According to DFT (r2SCAN), K3NaW2O8 [C2/c] has an E(VB) − E(VB−1) of 0.00 eV.
According to r2SCAN+rVV10, C12H14Cl2N2 [Pnnm] has an E(VB) − E(VB−1) of 0.00 eV.
According to DFT (r2SCAN), Ba6 Nb10 O51 Si8 Ti2 [P1] has an E(VB) − E(VB−1) of 0.00 eV.
At the r2SCAN+rVV10 level, C4H6O3 [P2_1/c] shows an E(VB) − E(VB−1) of 0.00 eV.
At the r2SCAN+rVV10 level, anti-K2NiF4-type Ba4Bi2O shows an E(VB) − E(VB−1) of 0.00 eV.
According to r2SCAN+rVV10, Cs1 I3 Zn1 [Cmc2_1] has an E(VB) − E(VB−1) of 0.00 eV.
At the r2SCAN+rVV10 level, Cu2MgSiTe3S [Cm] shows an E(VB) − E(VB−1) of 0.03 eV.
At the r2SCAN+rVV10 level, potassium tetrathioantimonate [Cmc2_1] shows an E(VB) − E(VB−1) of 0.01 eV.
At the r2SCAN+rVV10 level, C7H10BrNO4S [P-1] shows an E(VB) − E(VB−1) of 0.00 eV.
At the r2SCAN+rVV10 level, CsAcGeS4 [P21/m] shows an E(VB) − E(VB−1) of 0.19 eV.
At the DFT (r2SCAN) level, Ce2 N6 Nb1 Ta1 [P2_1/c] shows an E(VB) − E(VB−1) of 0.09 eV.
At the DFT (r2SCAN) level, Ba1 Cd2 F6 [P-31m] shows an E(VB) − E(VB−1) of 0.02 eV.
According to r2SCAN+rVV10, Au1 Cl6 Cs2 Cu1 [I4/mmm] has an E(VB) − E(VB−1) of 0.81 eV.
According to r2SCAN+rVV10, C17H16N4S [P-1] has an E(VB) − E(VB−1) of 0.01 eV.
According to DFT (r2SCAN), Ca2 Cu1 N1 Se1 [P4/mmm] has an E(VB) − E(VB−1) of 0.00 eV.
According to DFT (r2SCAN), Lu(CO3)(OH) [P212121] has an E(VB) − E(VB−1) of 0.00 eV.